First-principles data

1. (101) surface of α-cristobalite SiO<sub>2</sub> with a single-silanol density of 4.9 nm⁻², C atom (in a molecule with no bond to the surface; bonded to 3 H and N; one of 8 alike) of intact adsorbed Sn(NMe2)4, at a coverage of 0.61/nm²: PBEsol ΔSCF on r²SCAN+rVV10 geometries (remark: its lab check passed, but had no case like this) C 1s XPS binding energy referred to the vacuum level of the surface before adsorption and calibrated to a single measured peak 291.64 eV